We ran ωB97X-D3(BJ) on the transition state of the gas-phase silylation Ni(Me-amd)2 + SiH4 → Ni(Me-amd)(SiH3) + HMe-amd (triplet path; HMe-amd: N,N'-dimethylacetamidine, Me-amd: N,N'-dimethylacetamidinate) and found that its H-N distance (forming bond) is 1.38 angstrom and its Mayer bond order of the incipient H···N bond is 0.26.